First-principles data

Within RPBE//r²SCAN+rVV10, the etch step F2(g) → F (on a further Ge) + F (on a further Si), with the surface's Ge-Si parted (the first reaction of F2 near the Si-Ge back bond of (*Ge)SiF3; once the site has reacted with 2 F2) on F-terminated Si0.5Ge0.5(100)-(2×1) surface with one F per dimer atom (at a site where one Ge atom starts bonded to Si at 2.36, Ge at 2.43, Ge at 2.44, Ge at 2.45 Å, 1.22 nm² cell) (remark: r2SCAN+rVV10 missed its lab check on barriers; another bond may react more easily; one random arrangement of the alloy; the saddle may be that of another motion) is found to have a reaction barrier with respect to the adsorbed reactant of 0.19 eV, an energy of the transition state relative to the isolated reactants of 0.31 eV, an energy barrier for the back reaction of 6.68 eV and a highest overall barrier between any state and a later state on the energy profile of 0.31 eV.

Within harmonic transition-state theory on r²SCAN+rVV10//rev-vdW-DF2, NH3* + O* → NH2* + OH* on Al-terminated Al3Ti(110) (remark: the same calculation in rev-vdW-DF2 missed its lab check on barriers; the barrier may be too low, as DFT didn't follow the whole path) is found to have a log10(k_f/s⁻¹) at 200 °C, per site at unit coverages of 0.2, a log10(k_f/s⁻¹) at 300 °C, per site at unit coverages of 2.1, a log10(k_f/s⁻¹) at 400 °C, per site at unit coverages of 3.5 and a log10 of the reverse reaction rate per site in s⁻¹ at unit coverages and 300 °C of 5.6.